DFT (PBE) gives orthorhombic InAlPAs [Pmm2] (-2% [100] uniaxial strain) (remark: doubtful) a conduction-band effective mass of 0.11 m0.
DFT (PBE) gives rhombohedral La-V-Fe compound La2VFe16 [R3m] an E_form of 0.0 eV per atom.